At the r²SCAN level, Ni₂PtZn₃Zr₃ (P-62m) shows a rigidity modulus of 50.8 GPa, a Young's modulus of 137 GPa, a Poisson's ratio (μ) of 0.35, a D_calc of 8.96 g cm⁻³, an inverse volume compressibility of 147 GPa and a universal anisotropy of 0.87.
According to r²SCAN, TlBa2Cu2CmO7 (Pmm2) has a conduction-band density-of-states effective mass of 2.6 m₀, an effective DOS N_c (T = 300 K) of 1e+20 cm⁻³, an energy separation to the next conduction band of the same spin of 0.00 eV, a m_h* of 3.9 m₀, a hole density-of-states effective mass of 4.4 m₀ and an effective density of states for holes at T = 300 K of 2.3e+20 cm⁻³.
At the r²SCAN level, LaCu2Al9 (I41/amd) shows a spectral reflectance R(λ) at 450 nm of 70 %, a spectral reflectance R(λ) at 550 nm of 76 %, a spectral reflectance R(λ) at 633 nm of 78 % and a spectral reflectance R(λ) at 650 nm of 78 %.
At the r²SCAN level, In₂Sr₈Tl (C2/m) shows an occupation n_6s per Tl atom of 1.7, an occupied Tl 6s band center relative to the Fermi level of -6.45 eV, an occupation n_6p per Tl atom of 3.7, an occupied Tl 6p band center relative to the Fermi level of -0.99 eV, an occupation n_5s per In atom of 1.6 and an occupied In 5s band center relative to the Fermi level of -5.13 eV.
At the r²SCAN level, YbCdGe (P-62m) shows an abs. cross section per particle volume (small sphere in water, 400–700 nm) of 10 μm²/μm³ and an abs. cross section per particle volume (small sphere in water, 700–1350 nm) of 3.7 μm²/μm³.
According to r²SCAN, CeS₈Ti₄ (R-3m) has a minimum Ti–S interatomic distance of 2.43 angstrom and a minimum Ce–S interatomic distance of 2.78 angstrom.
At the r2SCAN shifted to the HSE06 gap level, BaO₃Sn₂ (C2) shows a long-wavelength refractive index of 2.22, an electronic contribution to the dielectric constant of 4.92, a real part of the complex refractive index at 589 nm of 2.42, a long-wavelength birefringence of 0.047, a birefringence at 589 nm of 0.126 and an optical absorption edge at 1 μm⁻¹ (direct transitions only) of 2.66 eV.
At the r²SCAN level, Ga₂LaRhSi (Imm2) shows a real part ε_1 of the complex permittivity for 633 nm light of 5.6 and an imaginary part of the dielectric function at 633 nm of 21.
At the r²SCAN level, TaNbInC (P-6m2) shows a Ta 5d projected DOS at the Fermi level (states/eV per Ta atom) of 0.63, a Nb 4d projected DOS at the Fermi level (states/eV per Nb atom) of 0.73, an In 5s projected DOS at the Fermi level (states/eV per In atom) of 0.004, an In 5p projected DOS at the Fermi level (states/eV per In atom) of 0.13 and a C 2p projected DOS at the Fermi level (states/eV per C atom) of 0.063.
According to r2SCAN+rVV10, C₉H₉NO₃S (P-1) has a pressure derivative of the band gap of -122 meV/GPa, a theoretical derivative of the band gap with respect to ln V of 1.49 eV, a theoretical hydrostatic deformation potential of the lowest direct gap (dE/d ln V) of 1.48 eV and an inverse volume compressibility of 12.2 GPa.
At the r2SCAN+rVV10 level, BaPTe3 (P21/c) shows a rigidity modulus of 9.0 GPa, a Young's modulus of 24.2 GPa, a Poisson's ratio (μ) of 0.35, a D_calc of 5.23 g cm⁻³, an inverse volume compressibility of 26.2 GPa and a universal anisotropy of 2.6.
According to r²SCAN, Al₄AuCo₃ (P4/mmm) has a magnetic moment per atom of 0.31 μ_B/atom.
According to r²SCAN, HfIn₂Pd₃ (Cmmm) has a stiffness matrix element C44 of 48.3 GPa, a stiffness matrix element C55 of 48.5 GPa and a stiffness matrix element C66 of 32.2 GPa.
According to r²SCAN, B₄MnTi (P6/mmm) has an average interband ε₂ between 800 and 2500 nm of 39.
At the r²SCAN level, Ag₂AlGa₈ (C2/m) shows a formation enthalpy of 0.09 eV atom⁻¹.
At the r²SCAN level, SrSF (Cmce) shows a mean Bader basin volume V_Bader of Sr of 17.4 Å³, a mean Bader basin volume V_Bader of S of 26.9 Å³ and a mean Bader basin volume V_Bader of F of 16.0 Å³.